Simulation summary

Crystal & Space group & System & Theory & Remark & Result \\
\hline
P42/nmc tetragonal Hf₀.₅Zr₀.₅O₂, Al on 6.25% of cation sites, compensating O vacancies on 1.56% of O sites & - & lattice-matched to the polar phase's (111) plane under -2% biaxial strain, own minimum-energy orientation, cation disorder from a single Hf₁₅Zr₁₅Al₂O₆₃ SQS & r2SCAN+rVV10 & this method missed its lab check; the tetragonal cell is distorted, and is tetragonal only on average & εr^S (static, mean) 30.2; clamped static out-of-plane κ for a fourfold axis about 55° to the film normal 25.2; minimum principal static dielectric constant (clamped, constant strain) 18.8; intermediate principal static κ at fixed strain 27.7; greatest principal value of the static relative permittivity tensor at zero strain change 44.2 \\
the aqueous cleavage of the Hf-O bond of Hf(OH)3-OHf(OH)3 (a cluster model of HfO2) by F⁻ & - & 1 further explicit water, etchant at 1 mol/L, a path on which the metal first binds the new group & PBE0-D3(BJ)/SMD//B3LYP-D4 & this method missed its lab check; includes the metal's uptake of water; the metal may hold too few waters; with so few waters the separated reactants lie too high, so the etchant seems too reactive; forms with a further bridge, which can be much lower, were left out & reactant-complex free energy at 25 °C, referenced to the free reactants -31.6 kJ/mol; Gibbs free energy change at 25 °C from the separated reactants to transition state 1 (Hf-F bond-forming step) -26.9 kJ/mol; Gibbs energy change at 25 °C from the separated reactants to the first intermediate (bond uncleaved, metal bearing a new group other than water) -90.0 kJ/mol; G(TS2) − G(separated reactants) for H transfer at 25 °C -38.2 kJ/mol; free energy of intermediate 2, with the bond unbroken and a new non-aqua ligand on the metal centre, relative to the isolated reactants at 25 °C -88.2 kJ/mol; G(TS3, Hf-O breaking) − ΣG(isolated reactants) at 25 °C -29.5 kJ/mol \\
diamond cubic Si & Fd-3m & interstitial N, charge -1, C2 symmetry, local vibrational mode: the highest of 2, an asymmetric Si-N-Si stretch & DFT-r2SCAN & - & harmonic vibrational frequency 1221 cm^-1; harmonic frequency calculated in the 64-atom host supercell with one k-point 1197 cm^-1; ν̃_harm (¹⁴N → ¹⁵N at the defect's N) 1188 cm^-1 \\
α-Ga2O3 & R-3c & interstitial H & DFT-HSE06 & - & most positive stable charge state 1 e; minimum stable charge state 0.00 e \\